Calculated properties

Within ωB97M-V//ωB97X-D3(BJ), the gas-phase dissociation GeCl2(OiPr)⁻ → GeCl(OiPr) + Cl⁻ (remark: not checked against measurements) is found to have a dissociation energy at 0 K of 1.81 eV.
the gas-phase fragmentation reaction [IrI(CO)]⁺ → [CO]⁺ + IrI was studied in ωB97M-V//ωB97X-D3(BJ) (remark: not checked against measurements), where its dissociation energy at 0 K equals 7.69 eV.
Within ωB97M-V//ωB97X-D3(BJ), the gas-phase dissociation SnCl2(NMe2)2⁻ → SnCl2(NMe2)⁻ + NMe2 (remark: not checked against measurements) is found to have a dissociation energy at 0 K of 0.59 eV.
Within ωB97M-V//ωB97X-D3(BJ), the gas-phase dissociation MoOCl(NEt2)⁻ → MoOCl + NEt2⁻ (remark: not checked against measurements) is found to have a dissociation energy at 0 K of 4.08 eV.
Within ωB97M-V//ωB97X-D3(BJ), the gas-phase dissociation Nb(O)H2⁺ (rearranged) → NbH2⁺ (rearranged) + O (remark: not checked against measurements; unsure, as CCSD(T) disagrees; a ground state's spin is unsure) is found to have a dissociation energy at 0 K of 6.82 eV.
the gas-phase release of a singly charged hydrogen cation from (SiH3)2O⁺ to form SiH2(OSiH3) was studied in ωB97M-V//ωB97X-D3(BJ) (remark: not checked against measurements), where its dissociation energy at 0 K equals 6.80 eV.
the gas-phase dissociation Hf(O)H2⁺ (rearranged) → Hf(O)H⁺ (rearranged) + H was studied in ωB97M-V//ωB97X-D3(BJ) (remark: not checked against measurements), where its dissociation energy at 0 K equals 3.04 eV.
Within ωB97M-V//ωB97X-D3(BJ), the gas-phase dissociation RhCp(CO)(N2)⁻ (in loosely held pieces) → RhCp(CO)⁻ + N2 (remark: not checked against measurements) is found to have a dissociation energy at 0 K of 0.07 eV.
the gas-phase fragmentation reaction [Hf(NH2)4]⁺ → [NH2]⁺ + Hf(NH2)3 was studied in ωB97M-V//ωB97X-D3(BJ) (remark: not checked against measurements), where its dissociation energy at 0 K equals 7.42 eV.
Within ωB97M-V//ωB97X-D3(BJ), the gas-phase dissociation ZnCl2(NCMe)⁺ → ZnCl2 + MeCN⁺ (NCMe: acetonitrile) (remark: not checked against measurements) is found to have a dissociation energy at 0 K of 2.89 eV.
the gas-phase dissociation ScCl3(SMe2)⁻ → ScCl2(SMe2) + Cl⁻ was studied in ωB97M-V//ωB97X-D3(BJ) (remark: not checked against measurements), where its dissociation energy at 0 K equals 2.59 eV.
the Sb(OH)⁻ + O dissociation channel of isolated SbO(OH)⁻ was studied in ωB97M-V//ωB97X-D3(BJ) (remark: not checked against measurements), where its dissociation energy at 0 K equals 4.96 eV.
Within ωB97M-V//ωB97X-D3(BJ), the gas-phase dissociation Rh(EtCp)(CO)2⁻ → Rh(EtCp)(CO)⁻ + CO (remark: not checked against measurements) is found to have a dissociation energy at 0 K of 1.13 eV.
Within ωB97M-V//ωB97X-D3(BJ), the gas-phase fragmentation reaction [(CF3)2CO]⁺ → [CF3]⁺ + CF3CO (parent molecule: hexafluoroacetone) (remark: not checked against measurements) is found to have a dissociation energy at 0 K of 1.24 eV.
anion dissociation (SiF2ClBr⁻ → SiF2Br + Cl⁻, gas phase) was studied in ωB97M-V//ωB97X-D3(BJ) (remark: not checked against measurements), where its dissociation energy at 0 K equals 2.02 eV.
Within ωB97M-V//ωB97X-D3(BJ), loss of neutral OH from gas-phase B(OH)⁺ to give B⁺ (remark: not checked against measurements) is found to have a dissociation energy at 0 K of 5.36 eV.
Within ωB97M-V//ωB97X-D3(BJ), the gas-phase reaction PH(OH)⁻ → PH + OH⁻ (remark: not checked against measurements) is found to have a dissociation energy at 0 K of 2.89 eV.
Within ωB97M-V//ωB97X-D3(BJ), the splitting of a free, rearranged SnOCl⁺ ion into neutral SnCl and a singly charged oxygen cation (remark: not checked against measurements) is found to have a dissociation energy at 0 K of 8.50 eV.
Within ωB97M-V//ωB97X-D3(BJ), loss of neutral PF3 from gas-phase W(PF3)⁺ to give W⁺ (remark: not checked against measurements; includes a large, rough spin-orbit shift) is found to have a dissociation energy at 0 K of 1.66 eV.
the gas-phase dissociation HNEtMe⁺ → CH3NHCHCH3⁺ + H (parent molecule: ethylmethylamine) was studied in ωB97M-V//ωB97X-D3(BJ) (remark: not checked against measurements), where its dissociation energy at 0 K equals 1.05 eV.
Within ωB97M-V//ωB97X-D3(BJ), the gas-phase dissociation Ni(CO)3(NMe3)⁺ → Ni(CO)3⁺ + NMe3 (remark: not checked against measurements; far from the other functionals; the double hybrid and the other functionals disagree) is found to have a dissociation energy at 0 K of 1.70 eV.
Within ωB97M-V//ωB97X-D3(BJ), the gas-phase dissociation SnHMe2⁻ → SnMe2⁻ + H (remark: not checked against measurements) is found to have a dissociation energy at 0 K of 2.84 eV.
the gas-phase dissociation ScCl3(OMe2)⁻ → ScCl2(OMe2)⁻ + Cl was studied in ωB97M-V//ωB97X-D3(BJ) (remark: not checked against measurements; a ground state's spin is unsure; spin-contaminated), where its dissociation energy at 0 K equals 5.73 eV.
the gas-phase dissociation AlCl(OSiH3)⁻ → Al(OSiH3) + Cl⁻ was studied in ωB97M-V//ωB97X-D3(BJ) (remark: not checked against measurements), where its dissociation energy at 0 K equals 1.47 eV.